Computed values

Calculations on an extra O atom in amorphous Ti35Si22N43 (mean over cells) with r2SCAN (remark: not checked against measurements; a site's energy may be too low, if the glass itself settled; a most stable site has a host atom moved to another place, and a lower one may have been missed; a learned potential made the glass) yield a zero-point correction to the solution energy at the most stable site (from triplet O2 gas) of 0.04 eV and a zero-point correction to the activation energy of diffusion of -0.03 eV. With optB88-vdW//rev-vdW-DF2, we obtain for an N,N'-dimethylacetamidinate adlayer on the (111) surface of copper (0.9 nm² cell, Me-amd: N,N'-dimethylacetamidinate) (remark: not checked against measurements) a mean formation energy per adsorbate (1.1 per nm², against CH4(g), NH3(g) and H2(g)) of 3.61 eV, a mean formation energy per adsorbate (2.2 per nm², against CH4(g), NH3(g) and H2(g)) of 3.55 eV, a mean formation energy per adsorbate (3.3 per nm², against CH4(g), NH3(g) and H2(g)) of 3.70 eV and a mean formation energy per adsorbate (4.4 per nm², against CH4(g), NH3(g) and H2(g)) of 4.31 eV. Calculations on a C atom (in C4H12NSi; bonded to 3 H and Si; one of 2 alike) of reacted SiMe3(NMe2) (split into C4H12NSi (on Ga and N) and CH3 (on Ga)) on bare GaN(10-10) (coverage 1.01 per nm²) with PBEsol ΔSCF on r2SCAN+rVV10 geometries (remark: its lab check passed, but had no case like this; other products may be lower) yield a core-level C 1s binding energy (from the vacuum level of the adsorbate-free surface, calibrated to one measured line) of 289.41 eV. With ωB97X-D3(BJ), we obtain for gaseous AsO2Cl⁻ (doublet, anion of: chlorodioxoarsenic) a Hirshfeld charge on the As atom of 0.29 e, a Hirshfeld charge on each O atom of -0.48 e, a Hirshfeld charge on the Cl atom of -0.33 e, a Hirshfeld spin population on the As atom of 0.39, a Hirshfeld spin population on each O atom of 0.24 and a Hirshfeld spin population on the Cl atom of 0.12. Calculations on the reaction Ni(CH2CHCH2)(Cp)* → Ni(cyclo[CCHCHCHCH])(CH2CHCH2)* + H* on Al/Ni-terminated NiAl(110) precovered with 3.2 I per nm² (0.94 nm² cell) with RPBE//rev-vdW-DF2 (remark: this method puts whole depositions too far uphill; the layer rearranges into a higher form than its reference, and a lower one may exist) yield a reaction energy (each species adsorbed separately) of 0.81 eV. Calculations on the gas-phase dissociation NiCp(allyl)⁺ (rearranged) → NiCp + allyl⁺ with ωB97M-V//ωB97X-D3(BJ) (remark: not checked against measurements) yield a dissociation energy at 0 K of 4.08 eV. With r2SCAN+SOC, we obtain for Rh3Nb in Pm-3m, no. 221 (remark: not checked against measurements) an electron-phonon coupling constant λ of 0.257, a transport electron-phonon coupling constant λ_tr of 0.255 and a logarithmic average phonon energy ω_log of 21.0 meV. With ωB97M-V//r2SCAN+rVV10, we obtain for the ligand transfer F* + Si(CH3)3(NMe2) → NMe2* + SiF(CH3)3, which hands NMe2 to a top Al atom (originally bonded to 3 O and 3 F) on fluorinated (0001)-oriented alpha-phase Al2O3, fluorine areal density 15.3×10¹⁴ cm⁻² (1.37 nm² cell) (remark: r2SCAN+rVV10 missed its lab check on barriers; a higher saddle may lie on the way; a surface atom is also pulled from its site) an activation barrier (from the adsorbed state) of 2.47 eV, a transition-state energy (relative to the separated reactants) of 1.93 eV and a reverse barrier (from the adsorbed products) of 0.53 eV. Calculations on the reaction O-H* + (O)2GaEt* → (O)3Ga* + C2H6 (later ligand exchange; following O-H* + GaEt3 → O-GaEt2* + C2H6 and then O-H* + O-GaEt2* → (O)2GaEt* + C2H6; the grafted Ga is bonded to two O and two OH of the surface) on hydroxylated β-Ga2O3(010) with 5.8 terminal and 5.8 bridging OH/nm² (1.37 nm² cell) with r2SCAN+rVV10 yield a H-C distance at the transition state (a bond that the reaction forms) of 1.38 Å, a O-H distance at the transition state (a bond that the reaction breaks) of 1.31 Å, a Ga-C distance at the transition state (a bond that the reaction breaks) of 2.22 Å and a lower bound on the transition state's imaginary frequency of 1430 cm-1. Calculations on the aqueous-phase reaction between HF and GaCl2(NH2)(H2O) forming NH3 and GaFCl2(H2O) (undissociated molecules at 1 mol/L in pure water, no explicit solvent) with ωB97M-V/SMD//B3LYP-D4 (remark: checked against only a few measurements; the continuum hydrates HF too weakly) yield a Gibbs energy of reaction at 25 °C of 14.8 kJ/mol and an electronic energy of reaction of 19.9 kJ/mol. With r2SCAN, we obtain for cleavage on the (110) plane of NbC in Fm-3m (cut between atomic planes 1.58 Å apart, with Nb and C outermost on both sides) (remark: r2SCAN probably overstates the clean faces' magnetism) a rigid separation energy (at a rigid opening of 1.4 Å) of 5.168 J/m², a rigid separation energy (at a rigid opening of 1.9 Å) of 6.169 J/m², a rigid separation energy (at a rigid opening of 2.6 Å) of 6.863 J/m², a rigid separation energy (at a rigid opening of 3.6 Å) of 7.226 J/m² and a rigid separation energy (rigidly separated, far apart) of 7.355 J/m². Calculations on the reaction O-H* + SiMe3(NMe2) → O-SiMe3* + HNMe2 (first ligand exchange) on amorphous InGaZnO4 with 6.9 OH per nm² (1.16 nm² cell) with rev-vdW-DF2//r2SCAN+rVV10 (remark: not checked against measurements; one patch of a glass that a learned potential made) yield an adsorption energy before reaction (negative if bound) of -0.89 eV, a reaction energy (from the separated reactants to the separated products) of -0.83 eV, a reaction energy (from the separated reactants to the separated products, at the best site found) of -0.93 eV, a reaction energy (from the separated reactants to the adsorbed products, before desorption) of -1.30 eV and a desorption energy of the gaseous product of 0.47 eV. With PBEsol, we obtain for Al randomly substituted for Rh in AlRh in Pm-3m, no. 221 (2.8 per 100 lattice sites, or 6% of the Rh sites) a typical distance from Rh to the nearest Rh of 2.97 Å, a typical distance from Rh to the nearest Al of 2.56 Å and a typical distance from Al to the nearest Al of 2.91 Å. Calculations on gaseous AgCl(N2) (name: chloro(dinitrogen)silver) with r2SCAN-D4//ωB97X-D3(BJ) (remark: not checked against measurements) yield a vertical ionization energy of 9.80 eV, an adiabatic ionization energy of 9.81 eV, an adiabatic electron affinity (the anion is in loosely held pieces) of 1.04 eV and an anion vertical detachment energy (the anion is in loosely held pieces) of 1.84 eV. With harmonic transition-state theory on r2SCAN+rVV10//rev-vdW-DF2, we obtain for scission of a ring bond in cyclo[CCCHCHCH]*, yielding CCHCHCHC*, on Ru(10-11) (remark: the same calculation in rev-vdW-DF2 missed its lab check on barriers; no saddle, as the path falls straight to the products) a log10 of the forward rate constant in s⁻¹ (200 °C) of 6.0, a log10 of the forward rate constant in s⁻¹ (300 °C) of 7.4, a log10 of the forward rate constant in s⁻¹ (400 °C) of 8.4 and a log10 of the backward rate constant in s⁻¹ (300 °C) of -2.8. Calculations on an O atom (bonded to 4 In; 3.36 Å from the defect) at interstitial H (charge +1; as a hydroxyl; nearest metals In at 2.5 Å, In at 2.6 Å, In at 2.7 Å, In at 2.8 Å and In at 3.0 Å) in In2O3 with an amorphous structure with LAK on r2SCAN geometries (remark: such values missed their lab check; a learned potential made the glass) yield a quadrupole coupling C_Q of ¹⁷O of -3.37 MHz. With r2SCAN+rVV10, we obtain for AlN, layered hexagonal, buckling suppressed by constraint, Gd dopant on 16.7% of cation sites (clamped to the wurtzite phase's (0001) plane at +1% biaxial strain, one quasi-random Al40Gd8N48 cell) a mean Bader charge of Al of 2.50 e, a mean Bader charge of Gd of 1.85 e and a mean Bader charge of N of -2.40 e. With r2SCAN, we obtain for the •Ge≡Ge3 defect near the Al2O3/Ge(001) interface (0.6 Å into the Ge from interface 2, the lower (001) face of Ge against Al2O3, total charge +1, reaction: Ge-H + H in a bond of the channel → bare Ge + H2) (remark: one path at one site in one model; an end point may not be fully relaxed; the path dips below its start; the reactants have a lower arrangement; not checked against measurements) an energy of the initial state relative to the neutral dangling bond alone, H2 in the gas and a hole at the valence edge of Ge of 0.69 eV. With a collision-limit estimate on ωB97M-V//PBE0-D3(BJ), we obtain for the gas-phase reaction Hf(GeH3)Cl3 → HfCl3 + GeH3 (remark: not checked against measurements) a log10 of an upper bound on the high-pressure rate constant in s⁻¹ (200 °C) of -9.3, a log10 of an upper bound on the high-pressure rate constant in s⁻¹ (300 °C) of -4.6 and a log10 of an upper bound on the high-pressure rate constant in s⁻¹ (400 °C) of -1.2. Calculations on the third intermediate in the aqueous cleavage of the Si-O bond of SiF3-OGe(OH)3 (a cluster model of SiGe's oxide) by HF (3 further explicit waters, etchant at 1 mol/L, associative path; at this point: adduct) with ωB97M-V/SMD//B3LYP-D4 yield a Si-O Wiberg bond order (bond to the leaving group) of 0.41, an intrinsic atomic orbital charge on the central Si of 2.00 e and an intrinsic atomic orbital charge on the leaving O of -0.80 e. With HSEsol, we obtain for Fe incorporated on the Si sublattice in alpha-quartz SiO2 in P3221, no. 154 (in its lowest form at each charge) (remark: not checked against measurements) a relaxation volume (charge -1, Fermi level at the valence band top) of 14.4 Å³ and a relaxation volume (charge -1, Fermi level at the conduction band bottom) of -2.3 Å³. Calculations on the reaction Si-O + HF → Si-F + H-O of one molecule with one Si-O bond in carbon-doped oxide (SiCOH) with one CH3 for every three Si (amorphous Si30C10O55H30 model) (at one 1.63 Å bond picked for a low transition state, with the attacked Si bonded to 4 O, and the leaving O to 2 Si at an angle of 127° to the bond, before the molecule comes) with r2SCAN+rVV10 (remark: the glass is a bond-switching model) yield a Bader charge of the attacked Si of 3.26 e and a Bader charge of the leaving O of -1.63 e. With harmonic transition-state theory on optB88-vdW//rev-vdW-DF2, we obtain for the reaction CCCCC* → CCC* + C2* on Si-terminated IrSi(011) (axes b < a < c) (remark: the same calculation in rev-vdW-DF2 missed its lab check on barriers) a log10 of the forward rate constant in s⁻¹ (200 °C) of -2.7, a log10 of the forward rate constant in s⁻¹ (300 °C) of -0.1, a log10 of the forward rate constant in s⁻¹ (400 °C) of 1.7 and a log10 of the backward rate constant in s⁻¹ (300 °C, per site at unit coverages) of 4.1. Calculations on the reaction [C2H2N3]* + HfCp(NMe2)3 → NMe2* + [C2H2N3]Hf(C5H5)(NMe2)2 (HfCp(NMe2)3 = (cyclopentadienyl)tris(dimethylamido)hafnium) at a full inhibitor layer of 1,2,4-triazole (bound by triazole + NH2* → C2H2N3* + NH3; 3.4 per nm²) on a-Si3N4 slab terminated by NH2 (4.3 nm⁻²) and NH (4.3 nm⁻²) (1.16 nm² cell) with optB88-vdW//r2SCAN+rVV10 (remark: not checked against measurements; from a constrained structure, not a true saddle; its edge-sharing tetrahedra may be unusually reactive; one patch of a glass that a learned potential made; the slab has a lower form) yield a transition-state energy (relative to the separated reactants) of 0.12 eV and an activation barrier (from the adsorbed state) of 1.18 eV.